Calculated properties

Q: What does r2SCAN+rVV10 give for a Br atom (in Br3Zr; bonded to Zr, and to Zr of the surface; accepting an H bond from O) of the adsorbed product of the step O-H* + ZrBr4 → O-ZrBr3* + HBr on hydroxylated monoclinic ZrO2(-111), with 4.5 bridging OH per nm² (coverage 0.75 per nm²) (remark: the product may have lower forms)?
A: The bond length Br-Zr is 2.64 Å, the bond length Br-Zr (to the surface) is 3.11 Å, the hydrogen-bond length from H to its acceptor (accepted from O) is 2.34 Å and the height above the adsorbate-free surface's top heavy atom is 1.7 Å.